Calculated properties

## reaction Cd(OH)<sub>2</sub>(g) + e⁻ → Cd(OH)⁺(g) + OH(g) + 2e⁻
PBE0-D3(BJ)//ωB97X-D3(BJ) results
remark: not checked against measurements
thermochemical threshold energy at 0 K: 11.72 eV

## gas-phase dissociative ionization e⁻ + Ge(OH)(Me-amd) → Ge(Me-amd) + OH⁺ + 2 e⁻, Me-amd: N,N'-dimethylacetamidinato
ωB97M-V//ωB97X-D3(BJ) results
remark: not checked against measurements
thermochemical threshold energy at 0 K: 17.13 eV

## the gas-phase dissociative ionization e⁻ + MgBr(OH) → Mg(OH) + Br⁺ + 2 e⁻
r²SCAN-D4//ωB97X-D3(BJ) results
remark: not checked against measurements
thermochemical threshold energy at 0 K: 15.96 eV

## gas-phase reaction e + AgH → H⁺ + Ag + 2e
PBE0-D3(BJ)//ωB97X-D3(BJ) results
remark: not checked against measurements
thermochemical threshold energy at 0 K: 15.80 eV

## capture of a free electron by vapor-phase Pt(CO)<sub>2</sub>(PF<sub>3</sub>) with dissociation to Pt(CO)(PF<sub>3</sub>)⁻ + CO
ωB97M-V//ωB97X-D3(BJ) results
remark: not checked against measurements
thermochemical threshold energy at 0 K: 0.19 eV

## gas-phase dissociative electron attachment e⁻ + ZnEt(NH2) → ZnEt⁻ + NH2
B2GP-PLYP-D3(BJ)//ωB97X-D3(BJ) results
remark: not checked against measurements
thermochemical threshold energy at 0 K: 2.81 eV

## gas-phase ion-pair formation e⁻ + InMeI → InI⁺ + CH3⁻ + e⁻
B2GP-PLYP-D3(BJ)//ωB97X-D3(BJ) results
remark: not checked against measurements
thermochemical threshold energy at 0 K: 9.35 eV

## gas-phase reaction e + MoCl<sub>2</sub>(CO) → CO⁺ + MoCl<sub>2</sub> + 2e
CCSD(T)//ωB97X-D3(BJ) results
remark: not checked against measurements; a ground state's spin is unsure
thermochemical threshold energy at 0 K: 14.97 eV

## dissociative ionization of gas-phase WF<sub>6</sub> by electron impact to give WF<sub>5</sub>⁺ + F + 2e⁻
r²SCAN-D4//ωB97X-D3(BJ) results
remark: not checked against measurements
thermochemical threshold energy at 0 K: 14.12 eV

## the gas-phase dissociative ionization e⁻ + NbF5(NH3) → NbF5⁺ + NH3 + 2 e⁻
ωB97M-V//ωB97X-D3(BJ) results
remark: not checked against measurements
thermochemical threshold energy at 0 K: 14.41 eV

## the gas-phase dissociative ionization e⁻ + SiMe2F → SiMeF⁺ + CH3 + 2 e⁻
ωB97M-V//ωB97X-D3(BJ) results
remark: not checked against measurements
thermochemical threshold energy at 0 K: 11.01 eV

## gas-phase dissociative ionization e⁻ + AlH3(PMe3) → AlH3 + PMe3⁺ + 2 e⁻
PBE0-D3(BJ)//ωB97X-D3(BJ) results
remark: not checked against measurements
thermochemical threshold energy at 0 K: 8.82 eV

## gas-phase ion-pair dissociation e⁻ + InOBr → InBr⁺ + O⁻ + e⁻
r²SCAN-D4//ωB97X-D3(BJ) results
remark: not checked against measurements
thermochemical threshold energy at 0 K: 10.09 eV

## the gas-phase dissociative ionization e⁻ + TiCpH → TiH + Cp⁺ + 2 e⁻
PBE0-D3(BJ)//ωB97X-D3(BJ) results
remark: not checked against measurements
thermochemical threshold energy at 0 K: 12.51 eV

## Br⁻ production by DEA to gas-phase MoBr<sub>3</sub> with MoBr<sub>2</sub> as the neutral fragment
CCSD(T)//ωB97X-D3(BJ) results
remark: not checked against measurements
thermochemical threshold energy at 0 K: 0.02 eV

## the gas-phase dissociative electron attachment e⁻ + GaCl2(NH3) → GaCl(NH3) + Cl⁻
PBE0-D3(BJ)//ωB97X-D3(BJ) results
remark: not checked against measurements
thermochemical threshold energy at 0 K: -0.90 eV

## gas-phase reaction e + IrI<sub>2</sub> → IrI + I⁺ + 2e
B2GP-PLYP-D3(BJ)//ωB97X-D3(BJ) results
remark: not checked against measurements; includes a large, rough spin-orbit shift
thermochemical threshold energy at 0 K: 13.07 eV

## dissociative attachment process e + CH<sub>3</sub>CF=CH<sub>2</sub> → H⁻ + CH<sub>2</sub>CFCH<sub>2</sub> in the gas phase, parent molecule: 2-fluoropropene
r²SCAN-D4//ωB97X-D3(BJ) results
remark: not checked against measurements
thermochemical threshold energy at 0 K: 2.84 eV

## gas-phase dissociative electron attachment e⁻ + nHexNH2 → NH2CH2CH2CH2CH2⁻ + C2H5, parent molecule: hexylamine
CCSD(T)//ωB97X-D3(BJ) results
remark: not checked against measurements
thermochemical threshold energy at 0 K: 3.49 eV

## dissociative ionization of gas-phase CHFBrI by electron impact to give CFBrI⁺ + H + 2e⁻
PBE0-D3(BJ)//ωB97X-D3(BJ) results
thermochemical threshold energy at 0 K: 11.72 eV

## gas-phase dissociative ionization e⁻ + In(NEtMe)3 → In(NEtMe)2⁺ + NEtMe + 2 e⁻
PBE0-D3(BJ)//ωB97X-D3(BJ) results
remark: not checked against measurements
thermochemical threshold energy at 0 K: 8.17 eV

## the gas-phase dissociative ionization e⁻ + FeI3 → FeI2⁺ + I + 2 e⁻
CCSD(T)//ωB97X-D3(BJ) results
remark: not checked against measurements; some of this molecule's thresholds have a large triples correction; includes a large, rough spin-orbit shift; a ground state's spin is unsure
thermochemical threshold energy at 0 K: 10.48 eV

## gas-phase dissociative ionization e⁻ + iPr-amd → (CH3)2CHNC(CH3)N⁺ (rearranged) + iPr + 2 e⁻, parent molecule: the neutral radical of the N,N'-diisopropylacetamidinato ligand
PBE0-D3(BJ)//ωB97X-D3(BJ) results
remark: not checked against measurements
thermochemical threshold energy at 0 K: 8.62 eV

## the gas-phase dissociative electron attachment e⁻ + Ga(CH2tBu)Cl2 → Ga(CH2tBu)Cl + Cl⁻
r²SCAN-D4//ωB97X-D3(BJ) results
remark: not checked against measurements
thermochemical threshold energy at 0 K: 0.74 eV